## Sr2UCdO6 (Fm-3m)
PBEsol+U results
remark: doubtful
reciprocal of the direction-averaged inverse hole effective mass: 1.134 m₀

## CS2 (P42/mnm), at 2 GPa
r2SCAN+rVV10 results
remark: doubtful
reciprocal of the direction-averaged inverse hole effective mass: 0.752 m₀

## LiPb₂RbS₃ (Cm, No. 8)
rVV10 results
reciprocal of the direction-averaged inverse hole effective mass: 1.969 m₀

## scheelite zirconium orthogermanate, under biaxial strain of -1.5% in the (001) plane
TM results
remark: doubtful
reciprocal of the direction-averaged inverse hole effective mass: 1.477 m₀